Computed values

Crystal & Symmetry & System & Method & Remark & Result \\
\hline
cubic BAs & F-43m & Be on B's site next to a vacancy of As, charge 0, atom: Be with 3 As at 2.18 Å, part of the defect & HSE06 ΔSCF on r²SCAN geometries & such values missed their lab check, which had only other elements; one k-point can split like atoms by about 0.3 eV & Be 1s core-level shift with respect to Be_B in the -1 charge state 1.79 eV \\
h-boron nitride & - & pair made of a beryllium substitutional on boron and an oxygen substitutional on nitrogen, at the measured lattice, charge 0, atom: Be with 2 N at 1.53 Å and 1 O at 1.58 Å, part of the defect & r²SCAN ΔSCF & such values missed their lab check, which had only other elements & Be 1s core-level shift with respect to Be_B in the -1 charge state 2.48 eV \\
β-gallium oxide & C2/m & pair made of a beryllium substitutional on gallium and a calcium substitutional on gallium, charge 0, on the Ga site with 4 O at 1.84 to 1.87 Å and the Ga site with 6 O at 1.94 to 2.08 Å, atom: Be with 4 O at 1.57 to 1.72 Å, part of the defect & r²SCAN ΔSCF & such values missed their lab check, which had only other elements & Be 1s core-level shift with respect to Be_Ga in the -1 charge state 0.95 eV \\
wurtzite BeO & P63mc & Li on Be's site next to interstitial H, charge 0, atom: Be with 4 O at 1.62 to 1.72 Å and 1 Li at 2.16 Å, 2.2 Å from the defect & HSE06 ΔSCF on r²SCAN geometries & such values missed their lab check, which had only other elements & Be 1s core-level shift relative to the perfect crystal -0.11 eV \\
aluminum nitride & - & pair made of a beryllium substitutional on aluminum and a germanium substitutional on aluminum, charge 0, atom: Be with 4 N at 1.80 to 1.92 Å, part of the defect & PBEsol ΔSCF on r²SCAN geometries & such values missed their lab check, which had only other elements & Be 1s core-level shift with respect to Be_Al in the -1 charge state 0.55 eV \\